First-principles data

Q: What does r2SCAN+rVV10 give for Ca₅As₃ (P6₃/mcm)?
A: The slope of ln(magnetic moment) vs. ln(volume) is -0.16 and the K is 44.3 GPa.

Task: estimate the DFT-r2SCAN result for FeRuIrAl (F4̄3m).
Answer: slope of ln(magnetic moment) vs. ln(volume) 0.38 and K 244 GPa

Task: estimate the DFT-r2SCAN result for CrNi₅ (P6̄2m).
Answer: slope of ln(magnetic moment) vs. ln(volume) 0.90 and K 201 GPa

Q: What does DFT-r2SCAN give for Ta₂CoP (P2₁/m)?
A: The slope of ln(magnetic moment) vs. ln(volume) is 3.49 and the K is 249 GPa.

Task: estimate the DFT-r2SCAN result for TaNbMoCr (F4̄3m).
Answer: slope of ln(magnetic moment) vs. ln(volume) 6.00 and K 189 GPa

Task: estimate the r2SCAN+rVV10 result for Li(O₂)₄ (R3̄m).
Answer: slope of ln(magnetic moment) vs. ln(volume) 0.21 and K 23.0 GPa

Q: What does DFT-r2SCAN give for Y₂RhGeSi (C2/m)?
A: The slope of ln(magnetic moment) vs. ln(volume) is -1.05 and the K is 104 GPa.

Q: What does DFT-r2SCAN give for Y4Co3Zn (Pmm2)?
A: The slope of ln(magnetic moment) vs. ln(volume) is 1.17 and the K is 62.3 GPa.